Computed values

| crystal | space group | method | remark | result |
|---|---|---|---|---|
| trigonal BeSe2TeZn2 | P3m1, No. 156 | PBEsol | - | hole effective mass (harmonic mean over directions) 0.272 m0; Voigt–Reuss–Hill shear modulus 32.45 GPa; aggregate Young's modulus Y (VRH) 83.21 GPa; elastic stiffness c11 112.9 GPa; elastic stiffness c12 41.24 GPa |
| tetragonal ordered In2CS0.5Se0.5 | I-4, No. 82 | MS2 | - | hole effective mass (harmonic mean over directions) 0.153 m0 |
| hexagonal CaOTeZn | P6_3mc, No. 186 | PBEsol | - | hole effective mass (harmonic mean over directions) 0.295 m0; Voigt–Reuss–Hill shear modulus 26.53 GPa; aggregate Young's modulus Y (VRH) 68.54 GPa; elastic stiffness c11 107.9 GPa; elastic stiffness c12 47.54 GPa |
| NaAlSiS4 | I-4 | rSCAN | doubtful | hole effective mass (harmonic mean over directions) 1.721 m0 |